Computed values

Crystal	Space group	Method	Result
TiCoRhGa	F-43m	DFT (r2SCAN)	real part of the dielectric function at 633 nm 17; imaginary part of the dielectric constant at a wavelength of 633 nm 17
CaCu$_4$Au	F-43m	DFT (r2SCAN)	wavelength of the dip in reflectivity 500 nm; reflectivity at the bottom of the spectral dip 51 %